1. AlIn2GaO6 (R3): MS2 computed E_gap 2.3 eV
2. WMoO4 (Cmmm), (100) surface, 3.5 Å film: PBEsol computed E_gap 0.0 eV